DFT results

H-saturated 4H-SiC(112̄0), neutral B atom on C's site, 1.07 nm² cell by HSE06-D3(BJ)//r2SCAN+rVV10 (remark: r2SCAN+rVV10 missed its lab check) -> segregation energy from the fifth atomic layer to the top atomic layer (negative if favourable) -0.30 eV, segregation energy from the fifth atomic layer to the second atomic layer (negative if favourable) -0.09 eV, energy change on moving the solute from the fifth to the third atomic layer (negative if favourable) -0.03 eV, segregation energy from the fifth atomic layer to the fourth atomic layer (negative if favourable) -0.03 eV, segregation energy from the fifth atomic layer to the top atomic layer, with that site's H gone to the gas as ½ H2 (negative if favourable) 0.17 eV
H-saturated 4H-SiC(112̄0), neutral N atom on C's site, 1.07 nm² cell by HSE06-D3(BJ)//r2SCAN+rVV10 (remark: r2SCAN+rVV10 missed its lab check; its electronic state is in doubt; may include the trapping of the dopant's carrier) -> segregation energy from the fifth atomic layer to the top atomic layer (negative if favourable) 0.22 eV, energy change on moving the solute from the fifth to the third atomic layer (negative if favourable) 0.04 eV, segregation energy from the fifth atomic layer to the fourth atomic layer (negative if favourable) 0.00 eV, segregation energy from the fifth atomic layer to the top atomic layer, with that site's H gone to the gas as ½ H2 (negative if favourable) -1.72 eV